DFT results

LAK gives AuCd-type MoPt a D(E) averaged from about 0.2 eV below to about 0.2 eV above E_F of 0.593 states/eV per atom and a Fermi velocity averaged over the Fermi surface of 4.368 10⁵ m/s.

hybrid DFT (HSE06) predicts that Nb₃TaTi₂ (space group Cmmm, #65) (on the lattice of Ti2TaMo3) has a D(E) averaged from about 0.2 eV below to about 0.2 eV above E_F of 1.146 states/eV per atom.

HSEsol predicts that In₂NiPd (space group P4/mmm, #123) has a D(E) averaged from about 0.2 eV below to about 0.2 eV above E_F of 0.317 states/eV per atom and a Fermi velocity averaged over the Fermi surface of 9.662 10⁵ m/s.

DFT (r2SCAN) predicts that LaPSY (space group R3m, #160) has a D(E) averaged from about 0.2 eV below to about 0.2 eV above E_F of 0.339 states/eV per atom, a Fermi velocity averaged over the Fermi surface of 6.929 10⁵ m/s, a free-carrier plasma energy averaged over all directions of 4.635 eV, a bare in-plane plasma frequency ω_p,ab of 4.615 eV, a c-axis unscreened plasma energy of 4.673 eV and a directionally averaged resistivity–mean free path product of 17.80 10⁻¹⁶ Ω m².

DFT (LDA) gives CuGa₄Ir (space group I422, #97) a D(E) averaged from about 0.2 eV below to about 0.2 eV above E_F of 0.431 states/eV per atom.

LDA (VWN) gives AlV (space group Cmmm, #65) a D(E) averaged from about 0.2 eV below to about 0.2 eV above E_F of 0.639 states/eV per atom, a Fermi velocity averaged over the Fermi surface of 3.591 10⁵ m/s, a free-carrier plasma energy averaged over all directions of 4.638 eV and a directionally averaged resistivity–mean free path product of 10.96 10⁻¹⁶ Ω m².

r²SCAN+SOC gives Al₂In₃N₃P₂ (space group R3m, #160) (on the lattice of Ga3Al2N3P2) a D(E) averaged from about 0.2 eV below to about 0.2 eV above E_F of 0.073 states/eV per atom.

DFT (PBEsol) predicts that Ca₂Ge₃Mn₄Pb (space group Amm2, #38) has a D(E) averaged from about 0.2 eV below to about 0.2 eV above E_F of 0.458 states/eV per atom, a spin polarization around the Fermi energy of 0.90 %, a polycrystalline shear modulus in the Voigt-Reuss-Hill approximation of 41.89 GPa, a Young's modulus (Voigt–Reuss–Hill average) of 107.9 GPa, a highest spin moment of any atom of 2.172 μB and a Hill-averaged Poisson ratio of 0.288.

hybrid DFT (HSE06) predicts that CSiTi₂ (space group Pmc2₁, #26) has a D(E) averaged from about 0.2 eV below to about 0.2 eV above E_F of 0.128 states/eV per atom.

hybrid DFT (HSE06) gives Ca₂Cl₃O₂ (space group C2/m, #12) a D(E) averaged from about 0.2 eV below to about 0.2 eV above E_F of 0.299 states/eV per atom, a polycrystalline shear modulus in the Voigt-Reuss-Hill approximation of 10.66 GPa, a Young's modulus (Voigt–Reuss–Hill average) of 26.99 GPa, a Hill-averaged Poisson ratio of 0.266, a polycrystalline longitudinal sound velocity of 3.868 km s⁻¹ and a speed of sound (shear waves, polycrystal) of 2.183 km s⁻¹.

hybrid DFT (HSE06) predicts that As₂CaIr₂ (space group I4/mmm, #139) has a D(E) averaged from about 0.2 eV below to about 0.2 eV above E_F of 0.313 states/eV per atom.

DFT (r2SCAN) gives B2 RhAl (space group Pm-3m) (+1% uniaxial strain along [110]) a D(E) averaged from about 0.2 eV below to about 0.2 eV above E_F of 0.269 states/eV per atom, a Fermi velocity averaged over the Fermi surface of 5.763 10⁵ m/s, an E_strained − E_unstrained of 1.205 meV/atom and an applied uniaxial stress (σ > 0 for tension) of 2.909 GPa.

WC predicts that Sc2Pd2CuAu (space group Amm2) has a D(E) averaged from about 0.2 eV below to about 0.2 eV above E_F of 0.601 states/eV per atom.

DFT (PBEsol) gives AlCaSr₂ (space group P4/mmm, #123) a D(E) averaged from about 0.2 eV below to about 0.2 eV above E_F of 0.858 states/eV per atom, a Fermi velocity averaged over the Fermi surface of 3.098 10⁵ m/s, a polycrystalline shear modulus in the Voigt-Reuss-Hill approximation of 14.14 GPa, a Young's modulus (Voigt–Reuss–Hill average) of 34.56 GPa, an elastic stiffness coefficient c11 of 40.31 GPa and an elastic stiffness coefficient c12 of 8.22 GPa.

HSEsol predicts that LiZrSe2 (space group P-3m1) (+1.5% uniaxial strain along [0001], other dimensions held) has a D(E) averaged from about 0.2 eV below to about 0.2 eV above E_F of 0.345 states/eV per atom, a Fermi velocity averaged over the Fermi surface of 6.053 10⁵ m/s, an E_strained − E_unstrained of 1.341 meV/atom and an applied uniaxial stress (σ > 0 for tension) of 1.407 GPa.

optPBE-vdW gives Sc2In2O (space group R-3m) a D(E) averaged from about 0.2 eV below to about 0.2 eV above E_F of 0.459 states/eV per atom.

PBEsol+SOC predicts that BIr (space group P4/nmm, #129) has a D(E) averaged from about 0.2 eV below to about 0.2 eV above E_F of 0.332 states/eV per atom and a Fermi velocity averaged over the Fermi surface of 5.004 10⁵ m/s.

HSEsol gives Co₂IrNb (space group P4/mmm, #123) a D(E) averaged from about 0.2 eV below to about 0.2 eV above E_F of 0.305 states/eV per atom, a Fermi velocity averaged over the Fermi surface of 5.550 10⁵ m/s, a polycrystalline shear modulus in the Voigt-Reuss-Hill approximation of 188.3 GPa, a Young's modulus (Voigt–Reuss–Hill average) of 470.0 GPa, an elastic stiffness coefficient c11 of 515.5 GPa and an elastic stiffness coefficient c12 of 247.6 GPa.

DFT (PBEsol) predicts that Cu₄RbS₃ (space group P4/mmm, #123) (remark: doubtful: the average over energy may be far from the value at the Fermi level itself, and can even change the other way) has a D(E) averaged from about 0.2 eV below to about 0.2 eV above E_F of 0.500 states/eV per atom.

vdW-DF2 predicts that orthorhombic GeNi (space group Pnma, #62) (+1.6% biaxial strain in the (010) plane, other dimensions held) has a D(E) averaged from about 0.2 eV below to about 0.2 eV above E_F of 0.349 states/eV per atom.

SOGGA predicts that Ta2Zr2CN (space group P3m1) has a D(E) averaged from about 0.2 eV below to about 0.2 eV above E_F of 0.609 states/eV per atom.

SG4 gives Cu₂Ge₂Sr (space group I4/mmm, #139) a D(E) averaged from about 0.2 eV below to about 0.2 eV above E_F of 0.314 states/eV per atom.

DFT (PBEsol) gives C₂GeTi₄Zn (space group P6̄m2, #187) (on the lattice of Ti4C2GeSn) a D(E) averaged from about 0.2 eV below to about 0.2 eV above E_F of 0.525 states/eV per atom.

AM05 predicts that Nb₂Ru (space group P4/mmm, #123) has a D(E) averaged from about 0.2 eV below to about 0.2 eV above E_F of 0.891 states/eV per atom.